When Sn-site Y in cassiterite (SnO₂) (spin magnetic moments of 1 and 0 μB in charge states 0 and -1, respectively) is calculated with HISS (remark: such values missed their lab check), the Eem for electron capture at q = 0 (vertical, if radiative) is 1.42 eV and the vertical photoionisation energy for hole release from charge state 0 is 2.64 eV.

When O-site C adjacent to Al-site Ge in α-Al₂O₃ (charge 0, spin 1/2, about C1 symmetry, nucleus: Al with 5 O at 1.85 to 2.03 Å and 1 C at 2.00 Å, 2.0 Å from the atom with the most spin) is calculated with PBEsol on HSE06 geometries (remark: the isotropic part lacks core polarization), the isotropic hyperfine parameter a for ²⁷Al is 26.9 MHz and the ²⁷Al anisotropic hyperfine constant b (A∥ = a + 2b) is 4.45 MHz.

When Y at the coincidence interface of Cu(111) with Ru(0001) (most stable site, one solute atom per 0.72 nm², matched at 13:12 surface cells, rotated by 16.1°, Ru strained by -2.7% and -2.7%) is calculated with DFT (r2SCAN) (remark: an idealized interface, with no sites tried inside the Ru), the solute-to-nearest-Ru distance for the Y solute is 2.48 Å, the solute-to-nearest-Cu distance for the Y solute is 2.70 Å, the Y solute charge from Bader analysis is 1.51 e and the V_Voronoi of the Y solute is 14.8 Å3.

When a surface Mo atom (bonded to 2 O and 10 Mo, and to N of the adsorbate; 0.9 Å below the adsorbate-free surface's top heavy atom) beside reacted Hf(NEt2)4 (split into C12H30HfN3 (on O) and C4H10N (on Mo)) on 0.5 ML O(3-fold hollow)/Mo(110)-(2×1) (areal coverage of 0.55 per square nanometer) is calculated with r²SCAN on r²SCAN+rVV10 geometries (remark: other products may be lower), the net Bader charge of the molybdenum atom in the ground state is 0.78 e and the Bader charge on Mo in the core-hole state, including the charge of the hole is 0.32 e.

We ran CCSD(T)//ωB97X-D3(BJ) on gaseous SeCl(NiPr2) (name: chloro(diisopropylamido)selenium) (remark: not checked against measurements) and found that its adiabatic electron affinity for forming the anion as weakly bound fragments is 1.81 eV and its VDE (anion optimizes to a loose complex of fragments) is 4.26 eV.

We ran rev-vdW-DF2//r²SCAN+rVV10 on SiH₃(NiPr₂) on the clean wurtzite ZnO(101̄0) surface (coverage 0.75 per nm², reacted: split into SiC6H16N (on O and Zn) and H (on Zn), 1 Si-H bond opened) (remark: not checked against measurements; other products may be lower) and found that its ΔE_ads, reactive, from the gas phase (exothermic < 0) is -2.22 eV.

We ran DD-PBE0 on HSE06 geometries on Ga-site Si adjacent to Ga-site Ti in beta-Ga₂O₃ (C2/m) (charge +1, spin 1/2, on the Ga site with 4 O at a mean 1.84 Å and the Ga site with 6 O at a mean 2.00 Å, about Cs symmetry, nucleus: Si with 4 O at 1.64 to 1.65 Å, part of the defect, 3.31 Å from the atom with the most spin) and found that its Voronoi atomic spin population ρ is 0.000 electrons.

We ran TASK on r²SCAN geometries on ZnO (P63mc) with P on 1.39% of the Zn sites (5.9×10²⁰ cm⁻³) (periodic array of neutral dopants, at the undoped r2SCAN lattice, site symmetry 3m, no spin-orbit coupling) (remark: not checked against measurements) and found that its height of the Fermi level above the conduction band bottom for rigid-band doping of the pure crystal to the same free-electron density is 1.400 eV and its density of states at EF with the host bands unperturbed and EF shifted to give the same electron concentration is 2.5e+21 per eV per cm³.

When gaseous MnO2Cl (name: chlorodioxomanganese) is calculated with binary-encounter-Bethe (BEB) theory on G0W0 levels//ωB97X-D3(BJ) (remark: not checked against measurements; a ground state's spin is unsure), the Maxwellian-averaged ionization rate coefficient at an electron temperature of 2 eV is 1e-16 m³/s, the Maxwellian-averaged ionization rate coefficient at an electron temperature of 3 eV is 1.1e-15 m³/s, the Maxwellian-averaged ionization rate coefficient at an electron temperature of 5 eV is 9.1e-15 m³/s and the Maxwellian-averaged ionization rate coefficient at an electron temperature of 10 eV is 5.5e-14 m³/s.

We ran hybrid DFT (HSE06) on interstitially incorporated O close to where the SiO₂ film meets the 4H-SiC(112̄0) substrate (0.8 Å from interface 1 in a-SiO₂, bonded to 2 Si for q = +1 and to 2 Si for q = -2) (remark: one site in one model; its rebonding leaves an atom further out short of a bond; the defect moves or rebonds away from this site; its depth differs with its charge; this method missed its lab check) and found that its 0/-1 trap level above the valence band edge of 4H-SiC is 0.67 eV, its 0/-1 defect level measured down from the conduction-band bottom of 4H-SiC is 2.47 eV, its 0/-1 trap level above the valence band edge of amorphous SiO₂ is 2.97 eV and its trap depth below the conduction band of amorphous SiO₂, 0/-1 transition is 4.50 eV.

When an intermediate formed when Ta(CH₃)₂Br₃ undergoes gas-phase ligand exchange with Al(CH₃)₃ to yield Ta(CH₃)₃Br₂ and Al(CH₃)₂Br (singlet state, old and new bonds both present) is calculated with ωB97X-D3(BJ), the ΔS(298 K, 1 bar) relative to separated reactants is -189.9 J/(mol K) and the sum of Hirshfeld atomic charges Σq over the fragment from reactant 1 is 0.07 e.

When vacant O site near the boundary between Al₂SiO₅ and GaN(0001) (3.0 Å into the amorphous Al2SiO5 from interface 1, the Ga face, (0001), of GaN against Al2SiO5, total charge 0, reaction: the O vacancy + H2 → 2 H on its cations) is calculated with RPBE + transition-state theory with a kT/h prefactor (remark: one path at one site in one model; may include a change elsewhere in the stack; not checked against measurements), the log10 of the zero-point-energy-corrected forward reaction frequency in Hz (s⁻¹) at 125 °C is 1.3, the log10 of the zero-point-energy-corrected forward reaction frequency in Hz (s⁻¹) at 400 °C is 6.3, the log10(k_reverse [s⁻¹]) at 125 °C, incl. ZPE is -2.8 and the log10(k_reverse [s⁻¹]) at 400 °C, incl. ZPE is 3.9.

When an O atom (bonded to 2 In, 1 Ga and 1 Zn; 1.82 Å from the defect) at interstitial H (charge +1; as a hydroxyl; nearest metals Ga at 2.5 Å, Zn at 2.6 Å, Zn at 2.8 Å, In at 2.9 Å and In at 2.9 Å) in amorphous InGaZnO_x (In/Ga/Zn molar ratio 2/3/1) is calculated with HSE06 on r²SCAN geometries (remark: such values missed their lab check; a learned potential made the glass), the ¹⁷O quadrupolar coupling constant C_Q is -1.83 MHz.

We ran rev-vdW-DF2 on (CH₃)₃CNH₂ adsorbed on the Ir(111) surface with 1.9 preadsorbed Cp ligands per nm² (cell cross-section 1.61 nm^2) (remark: this method missed its lab check on clean surfaces; the layer has a lower arrangement that the search missed) and found that its Ead (negative = bound) is -1.33 eV.

When a C atom (bonded to O and 2 C, and to Ru of the surface; one of 2 alike) of intact adsorbed hexafluoroacetylacetone (enol) on clean RuAl(110) surface (areal coverage of 1.00 per square nanometer) is calculated with r²SCAN ΔSCF on r²SCAN+rVV10 geometries (remark: not checked against measurements), the core-level C 1s binding-energy shift (relative to C bonded to O and 2 C in gaseous Hhfac, a mean over 2 such atoms, after adding the adsorbate-free surface's work function) is -3.89 eV, the initial-state part of the C 1s shift (relative to C bonded to O and 2 C in gaseous Hhfac, a mean over 2 such atoms, after adding the adsorbate-free surface's work function) is -1.04 eV and the final-state (screening) part of the C 1s shift (relative to C bonded to O and 2 C in gaseous Hhfac, a mean over 2 such atoms, after adding the adsorbate-free surface's work function) is -2.85 eV.

When a Ti interstitial defect in hexagonal HfB₂ (P6/mmm) is calculated with DFT (r2SCAN) (remark: not checked against measurements; may not be converged with the cell's size; it pushes an atom of B off its site), the dissolution energy of Ti, referenced to bulk Ti is 12.42 eV.

When interstitial Ni in amorphous SnO₂ (q = +2, EF = Eg/2 above the VBM, average of the lowest-energy sites of all cells) is calculated with r²SCAN+rVV10 on r²SCAN geometries (remark: not checked against measurements; a learned potential made the glass; charge or spin leaves the guest in some cells), the dissolution energy relative to bulk Ni is -3.18 eV and the incorporation energy relative to an isolated Ni atom is -8.03 eV.

We ran HSE06+D3(BJ)//r²SCAN+rVV10 on a lone iron adatom on otherwise adsorbate-free β-Si₃N₄(0001) (remark: the same calculation in r2SCAN+rVV10 missed its lab check on metal adatoms; the surface is metastable, as it has a lower form) and found that its energy change on adsorbing an isolated atom on the surface (negative if bound) is -4.364 eV.

We ran HSE06 on r²SCAN geometries on an O atom (bonded to 2 In and 2 Zn; 2.77 Å from the defect) at an O vacancy with one H 2.0 Å away (charge -1; as H on metal; the missing O was bonded to 1 In and 3 Zn; the metals nearest to the vacant site are In at 1.6 Å, Zn at 1.9 Å, Zn at 2.1 Å, Zn at 2.6 Å and Zn at 3.3 Å) in amorphous In-Zn mixed oxide with a molar In-to-Zn ratio of 1:1 (remark: such values missed their lab check; a learned potential made the glass; it may ionize in a larger cell; metals trap two of the electrons, and in HSE06 such forms are almost never as stable as charge +1; the sign means little, as η is near 1) and found that its ¹⁷O quadrupolar coupling constant C_Q is 1.45 MHz.

When the reaction N(surface) + 3 HF(g) → 3 F(surface) + NH3(g) on initially bare GaN(101̄0), after replacing 3.0 N per nm² by 3 F each (0.99 nm^2 surface supercell) is calculated with r²SCAN+rVV10 (remark: not checked against measurements), the average reaction energy from zero to this coverage is -3.80 eV and the mean ΔE_rxn from 2.0 nm⁻² up to this coverage is -3.45 eV.

When an N vacancy with added 2 H near the interface of Si3N4 on the polar faces of Al0.25Ga0.75N (1.2 Å into the amorphous Si3N4 from interface 1, the metal face, (0001), of Al0.25Ga0.75N against Si3N4) is calculated with hybrid DFT (HSE06) (remark: one site in one model; a metastable level; the defect moves or rebonds away from this site; this method missed its lab check), the Fermi level position above the Al₀.₂₅Ga₀.₇₅N VBM where the stable charge state changes between +3 and +2 is 2.08 eV.

When monolayer HfSe2 on a polar monolayer of α-In2Se3-type Al2Se3 (1×1 on 1×1 cells, the polar layer strained to fit, as the polar layer's dipole switches from away from HfSe2 to toward it) is calculated with rev-vdW-DF2 with spin-orbit coupling (remark: not checked against measurements; rough, as the gap is nearly or fully closed), the Δ[E_VBM(HfSe₂) − E_VBM(polar layer)] is -1.393 eV, the change in conduction band offset (HfSe₂ CBM minus polar-layer CBM) is -1.334 eV and the relative electrostatic potential shift ΔV_avg (HfSe₂ atomic-site average minus polar-layer atomic-site average) is 1.393 V.

When the surface reaction CH₃CH(CH₃)NC(CH₂)NCH(CH₃)CH₃_ads → CH₃CH(CH₃)NC(CH)NCH(CH₃)CH₃_ads + H_ads on CoSi₂(110), Co/Si termination is calculated with rev-vdW-DF2, the TS C···H distance (bond cleavage) is 1.75 Å, the magnitude of the imaginary vibrational wavenumber at the saddle point, slab kept rigid is 754 cm^-1, the net Bader charge on the adsorbate in the activated complex is -2.03 e and the ZPE(TS) − ZPE(reactant state) is -0.19 eV.

We ran transition-state theory on ωB97M-V//r²SCAN+rVV10 on the ligand transfer O* + CF4 → O-CF3* + F*, which hands F to a top Ti atom (originally bonded to 5 O) on bare anatase TiO2(101) (1.55 nm² cell) (remark: not checked against measurements) and found that its log10 of the reaction rate per free site (s⁻¹) from the gas at 1 Torr and 150 °C is -25.9, its log10 of the reaction rate per free site (s⁻¹) from the gas at 1 Torr and 250 °C is -20.5, its log10 of the reaction rate per free site (s⁻¹) from the gas at 1 Torr and 350 °C is -16.8, its log10 of the surface reaction rate constant in s⁻¹ at 150 °C, from the adsorbed state is -18.8, its log10 of the surface reaction rate constant in s⁻¹ at 250 °C, from the adsorbed state is -12.8 and its log10 of the surface reaction rate constant in s⁻¹ at 350 °C, from the adsorbed state is -8.8.

When diffusion of interstitial B in cubic NbC (Fm3̄m) is calculated with r²SCAN+rVV10 + harmonic transition-state theory on rescaled r²SCAN geometries and vibrations (remark: not checked against measurements; most of the impurity would be trapped at vacancies, so a measured diffusivity would be lower), the log₁₀ D (D in m²/s) at 100 °C is -24.0, the log₁₀ D (D in m²/s) at 400 °C is -16.4, the log₁₀ D (D in m²/s) at 800 °C is -12.8, the Arrhenius activation energy Ea of diffusion at 400 °C is 1.27 eV and the log₁₀[D₀/(m² s⁻¹)] at 400 °C is -6.9.

When a Zn atom (bonded to 4 O; 3.89 Å from the defect) at an O vacancy (charge 0; the missing O was bonded to 2 Ga and 1 Zn; nearest metals Ga at 1.5 Å, Ga at 1.6 Å, Zn at 1.6 Å, Zn at 3.7 Å and Ga at 3.8 Å) in amorphous Ga-Zn mixed oxide with a molar Ga-to-Zn ratio of 2:1 is calculated with LAK on r²SCAN geometries (remark: such values missed their lab check; a learned potential made the glass), the C_Q (e²qQ/h) of ⁶⁷Zn is 37.3 MHz.

We ran PBEsol on r²SCAN geometries on Al-site Hf in trigonal Ni₂Al₃ (P3̄m1) (most favorable crystallographically distinct site, rich conditions limited only by the pure elements or spontaneous vacancies, no other intermetallics or compounds included) (remark: not checked against measurements) and found that its Hf impurity formation energy in the Ni-rich limit, referenced to bulk Hf is -0.04 eV and its Hf impurity formation energy in the Al-rich limit, referenced to bulk Hf is 1.00 eV.

When the etch step (*CH2)Si(CH3)3 + HCl(g) → *CH3 + SiCl(CH3)3(g) (HCl breaking the last Si-C back bond) on α-cristobalite SiO₂(101) surface with 4.9 single silanols/nm² (supercell cross-section 1.63 nm²) is calculated with transition-state theory on RPBE//r²SCAN+rVV10 (remark: r2SCAN+rVV10 missed its lab check on barriers), the log10 of the reaction rate per free site in s⁻¹ from the gas phase at 1 Torr and 25 °C is -18.8, the log10 of the reaction rate per free site in s⁻¹ from the gas phase at 1 Torr and 250 °C is -9.9 and the log10 of the reaction rate per free site in s⁻¹ from the gas phase at 1 Torr and 600 °C is -5.0.

When a C atom (bonded to H, 2 C and Ru, and to W of the surface; one of 2 alike) of intact adsorbed RuCp2 on pristine W(110) (areal coverage of 0.88 per square nanometer) is calculated with RPBE ΔSCF on r²SCAN+rVV10 geometries (remark: not checked against measurements; partly dissociated, with a bond stretched by over 18%), the C 1s core-level shift relative to C bonded to H, 2 C and Ru in gas-phase RuCp2 (adsorbate-free surface's work function added) is -1.00 eV.

We ran DD-PBE0 on O-site vacancy in 1:1 Ga:Sn amorphous oxide (cation atomic ratio) (EF at the CBM, referenced to ½O₂) (remark: a learned potential made the glass; not checked against measurements) and found that its σ(E_f) over sites, q = +2 is 0.88 eV.

When a bilayer of HfSSe (Se-Hf-S from the bottom) on HfS2 in AbC CaB stacking (sites lettered from the bottom, anions in capitals, strained to a common lattice) is calculated with rev-vdW-DF2 (remark: not checked against measurements; sensitive to the choice of valence shells), the stacking energy relative to AbC AbC is 78.45 meV per unit cell and the distance from the top atomic plane of the lower layer to the bottom atomic plane of the upper layer is 3.566 Å.

When Zr-site Ca adjacent to Zr-site Ti in m-ZrO₂ (charge -1, spin 1/2, about C1 symmetry, nucleus: Ca with 7 O at 2.20 to 2.56 Å, part of the defect, 4.54 Å from the atom with the most spin) is calculated with hybrid DFT (HSE06) (remark: this charge is never the stable one), the ⁴³Ca quadrupolar coupling constant CQ is -4.67 MHz, the asymmetry parameter η is 0.72, the Voronoi atomic spin population ρ is 0.006 electrons, the Ns↑ − Ns↓ in the atom's PAW sphere is 0.001 electrons, the l = 1 component of the spin population in the atom's PAW sphere is 0.001 electrons and the d contribution to the site's PAW-sphere spin magnetisation is 0.001 electrons.